Q: What does SevenNet-l3i5 (machine-learned potential) give for PbSnBi2 (P3m1) (remark: doubtful: it relaxed to a cell whose proportions differ from the given one's by over 8%)?
A: The volume is 44.0 Å³ per atom.

Task: estimate the WC result for CaMg4Y intermetallic (P-6m2).
Answer: formation energy -0.11 eV per atom

Q: What does DFT-LDA give for the sodium tantalum niobium oxide Na2TaNbO6 (C2) (remark: doubtful: it includes the strain energy of another functional's geometry)?
A: The formation energy is -2.91 eV per atom.

Q: What does PBE0@PBE give for a neutral O vacancy (site 2 of 4) in ZrHf3O8 (P2/m) (24-atom cell)?
A: The calculated widest gap near the Fermi level is 3.318 eV and the calculated gap between filled and empty levels is 2.641 eV.

Q: What does DFT (PBE) give for the (100) facet of gallium aluminum arsenide GaAl2As3 (I-4m2) (t_film = 4.1 Å)?
A: The electron affinity is 3.71 eV.

Q: What does HSE06@PBE give for a 2D slab of γ-InSe (thickness 1 layer)?
A: The ionization potential is 6.44 eV.

Task: estimate the SevenNet-l3i5 (machine-learned potential) result for HfTiN2O (Cc).
Answer: shear modulus (Hill average) 83.80 GPa, Young's modulus (Hill average) 221.5 GPa, highest zone-centre vibration of the computed cell 732.6 cm⁻¹, Poisson's ratio (Hill average) 0.322, longitudinal speed of sound in a polycrystal 6.430 km/s and transverse speed of sound in a polycrystal 3.298 km/s

Task: estimate the r2SCAN meta-GGA result for a neutral germanium vacancy (next to 1 C) in Ge3C (R3m) (in the germanium-rich limit, using a cell of 28 atoms) (remark: doubtful: it includes the strain energy of another functional's geometry).
Answer: formation energy 0.72 eV

Task: estimate the DFT (PBE) result for a 2D slab of HfTiS2Se2 (P2/m) (thickness of 3 layers) (remark: doubtful).
Answer: density of states within about 0.2 eV of the Fermi level 0.114 states/eV per atom

Q: What does HSE06@PBE give for a 2D slab of Ga2SeS (P63mc) (thickness of 2 layers) (remark: doubtful)?
A: The electron affinity is 3.94 eV.

Task: estimate the PBE+D3(BJ) result for a neutral gallium vacancy in α-GaN (36-atom supercell).
Answer: net spin moment of the cell 2.998 μB and largest spin moment on one atom 0.582 μB

Task: estimate the PET-OMAD-S (machine-learned potential) result for NbSiC2 (R3m).
Answer: volume 12.2 Å³ per atom